Q: What does rev-vdW-DF2 give for the band of the antisymmetric Ru-C stretch of CH bonded to two C and Ru (one mode per cell) at the reacting site after the step O-H* + RuCp2 → O-Ru(C5H5)* + CpH on alpha-cristobalite SiO2 (101) surface carrying 4.9 × 10¹⁴ single silanols/cm² (1.6 nm² cell) (remark: the product may have lower forms)?
A: The average bond length for the stretching mode is 2.096 Å.